| Compound | Space group | System | Method | Remark | Result |
|---|---|---|---|---|---|
| monoclinic HfO2 | P21/c, No. 14 | indium-lithium pair (In_{Hf}–Li_{i}), charge 0, atom: Li with 5 O at 1.86 to 2.11 Å, 1 In at 2.36 Å and 1 Hf at 2.62 Å, part of the defect | HSE06 ΔSCF on r²SCAN geometries | such values missed their lab check, which had only other elements | Li 1s core-level binding energy shift relative to substitutional Li on the Hf site in charge state -3 0.97 eV |
| AlN | - | lithium-vacancy pair (Li_{Al}–V_{N}), charge -1, atom: Li with 3 N at 1.97 to 1.99 Å, part of the defect | PBEsol ΔSCF on r²SCAN geometries | such values missed their lab check, which had only other elements | Li 1s core-level binding energy shift relative to substitutional Li on the Al site in charge state -2 0.94 eV |